DFT results

r2SCAN+rVV10 run on clean Co(0001), MoCl5 adsorbed on a full inhibitor layer of (dimethylamino)trimethylsilane (bound by SiMe3(NMe2) → SiC5H14N* + ½ H2; 2.0 per nm²), lateral cell area: 1.47 nm² (remark: the inhibitors move aside, over an unknown barrier) finished: minimum Cl(molecule)–Co(surface) distance = 2.36 Å, minimum Mo(molecule)–Co(surface) distance = 2.37 Å, z(Mo, precursor) − z(top heavy atom, undisturbed layer) = -3.1 Å, q_Bader of the adsorbed molecule = -1.70 e